According to DFT (PBEsol), Hf$_5$CN$_4$ [R$\bar{3}$m] (+3% biaxial strain in the (0001) plane) (remark: doubtful) has a total energy per atom referenced to zero strain of 32.05 meV/atom. At the PET-OMat-S (machine-learned potential) level, Ni$_3$Au$_3$Sn$_2$ [R$\bar{3}$m] (-0.75% biaxial strain in the (11-20) plane) shows a total energy per atom referenced to zero strain of 0.552 meV/atom and an average in-plane stress (tensile positive) of -0.723 GPa. At the PET-OMat-S (machine-learned potential) level, Hf2TiSiO8 [Cmm2] (+1% biaxial strain in the (100) plane) shows a total energy per atom referenced to zero strain of 3.859 meV/atom and an average in-plane stress (tensile positive) of 5.462 GPa. According to DFT (PBE), GaB$_5$P$_6$ [Cm] (+1.5% biaxial strain in the (001) plane, other dimensions held) has a total energy per atom referenced to zero strain of 6.619 meV/atom and an average in-plane stress (tensile positive) of 5.362 GPa. At the PET-OMat-S (machine-learned potential) level, Ga$_3$NPAs [P3m1] (+2.4% biaxial strain in the (11-20) plane, other dimensions held) shows a total energy per atom referenced to zero strain of 12.20 meV/atom and an average in-plane stress (tensile positive) of 4.060 GPa. According to CHGNet 0.3.0 (machine-learned potential), NaMgBO$_3$ [C2/c] (+0.5% uniaxial strain along [100]) has a total energy per atom referenced to zero strain of 0.115 meV/atom and an applied uniaxial stress (σ > 0 for tension) of 0.775 GPa. According to DFT (PBE), ScGe$_2$InTe$_5$ [P3m1] (+1% biaxial strain in the (0001) plane) (remark: doubtful: it includes the strain energy of another functional's geometry) has a total energy per atom referenced to zero strain of 3.165 meV/atom. At the DFT (r2SCAN) level, In$_3$GaP$_4$ [P3m1] (-1% uniaxial strain along [1-100]) shows a total energy per atom referenced to zero strain of 0.770 meV/atom and an applied uniaxial stress (σ > 0 for tension) of -0.990 GPa. According to PET-OMAD-S (machine-learned potential), Pd4Se3S5 [R3] (-1.6% biaxial strain in the (0001) plane) has a total energy per atom referenced to zero strain of 3.356 meV/atom and an average in-plane stress (tensile positive) of -1.927 GPa. According to DFT (PBEsol), NbSiC$_2$ [Pm] (+3.6% biaxial strain in the (001) plane) has a total energy per atom referenced to zero strain of 25.29 meV/atom and an average in-plane stress (tensile positive) of 9.448 GPa. According to DFT (r2SCAN), Pb$_4$SSe$_3$ [P4/mmm] (-1.5% uniaxial strain along [001]) has a total energy per atom referenced to zero strain of 2.853 meV/atom and an applied uniaxial stress (σ > 0 for tension) of -2.137 GPa. According to MEAM (force field), Pd$_5$Cu$_2$ [C2/m] (+3.6% shear strain between [100] and [010]) has a total energy per atom referenced to zero strain of 4.565 meV/atom and a τ of 2.979 GPa. At the rigid-ion Morse (force field) level, Mg$_2$ZnO$_3$ [P$\bar{3}$m1] (+0.5% biaxial strain in the (11-20) plane) shows a total energy per atom referenced to zero strain of 0.511 meV/atom and an average in-plane stress (tensile positive) of 1.735 GPa. According to PET-OMat-S (machine-learned potential), D019 Ti$_3$Sn [P6$_3$/mmc] (+4.5% shear strain between [11-20] and [0001]) has a total energy per atom referenced to zero strain of 3.005 meV/atom and a τ of 1.296 GPa. At the PET-OMAD-S (machine-learned potential) level, zinc-blende ZnS [F-43m] (+0.8% biaxial strain in the (001) plane) shows a total energy per atom referenced to zero strain of 0.670 meV/atom and an average in-plane stress (tensile positive) of 0.699 GPa. According to DFT (PBE), Sr$_2$ZnMoO$_6$ [Fm$\bar{3}$m] (+1% uniaxial strain along [001]) has a total energy per atom referenced to zero strain of 0.451 meV/atom and an applied uniaxial stress (σ > 0 for tension) of 1.306 GPa.